Computed values

r2SCAN run on TlInS (space group P3m1) finished: highest zone-centre vibration of the computed cell = 208.3 cm⁻¹, energy of mixing from In2S and Tl2S in the P-3m1 structure = -11.81 meV/atom
HSE06 run on Mg2Cd2HgSeTe4 (space group Cm) finished: volume = 33.3 Å³ per atom